Q: What does PBEsol give for SnHf3CGe3 (P3m1) (remark: doubtful: it relaxed to a cell whose proportions differ from the given one's by over 8%; without LO-TO splitting)?
A: The highest zone-center phonon frequency is 611 cm⁻¹.